Computed values

ErAgTe2 in P-421m
functional: PET-OMat-S (machine-learned potential)
E_form: -0.91 eV atom⁻¹

Ga2Se2Te in #9, neutral antisite Te on the Ga sublattice (next to 3 Se and 1 Te), 40-atom supercell, referenced to the pure elements
functional: HSE
remark: doubtful: it includes the strain energy of another functional's geometry
defect formation enthalpy ΔHf: 3.09 eV

FeTi2Si2(010) in #12, film thickness 3.7 Å
functional: DFT-LDA
remark: doubtful: it includes the strain energy of another functional's geometry
specific surface energy: 2.66 J/m^2

RuSn in Pm-3m, (110) surface, 13.6 Å film
functional: vdW-DF3-opt1
remark: doubtful: it includes the strain energy of another functional's geometry
specific surface energy: 1.23 J/m^2

Lu4Hf3O12(110) in #2, film thickness 7.8 Å
functional: GGA-PBEsol
specific surface energy: 1.28 J/m^2

SrHOCl(11-20) in #186, film thickness 4.1 Å
functional: r²SCAN
specific surface energy: 0.49 J/m^2

YMnVSi2 in #119
functional: r2SCAN+rVV10
remark: doubtful
density of states N(E) averaged over approximately EF ± 0.4 eV: 0.479 states/eV per atom
spin polarization P close to the Fermi level: -17.36 %
largest on-site spin moment: 3.135 Bohr magnetons

CoGeTe in Pbca, (001) surface, 11.0 Å film
functional: GGA-PBEsol
E_vac − E_VBM: 4.87 eV

PbSbO2I, (110)-oriented film, slab thickness of about 11 Å, indexed in the ordered cell, I atoms nearest the surface replaced with Br
functional: HISS
EA: 3.09 eV

K2MgCoH6 in #164
functional: HSE
remark: doubtful: it includes the strain energy of another functional's geometry
E_form: -0.23 eV atom⁻¹

spinel Mg2VO4
functional: PBEsol+DMFT
largest paramagnetic-state d-shell local moment at long times: 0.969 Bohr magnetons
largest instantaneous d-shell magnetic moment: 1.524 Bohr magnetons

Ru6Pt in #12
functional: HSE
remark: doubtful: it includes the strain energy of another functional's geometry
E_form: 0.10 eV atom⁻¹

Ba8Pt3S in R-3m, Sr substituting for Ba (next to 2 Pt and 1 S), 12.5% Sr
functional: HSEsol
density of states N(E) averaged over approximately EF ± 0.4 eV: 0.579 states/eV per atom

Hg2Sb12Se7Te14 in #1, pair in the close arrangement
functional: PBEsol+D3(BJ)
remark: doubtful: it includes the strain energy of another functional's geometry
defect–defect interaction energy (negative if attractive): -0.074 eV

Zr6N in #162
functional: r²SCAN
V/N: 20.7 A^3/atom

KCrSeTe in #160, neutral Se vacancy defect, 28-atom supercell
functional: r2SCAN+rVV10
net μ_spin per cell: 23 Bohr magnetons
largest on-site spin moment: 3.528 Bohr magnetons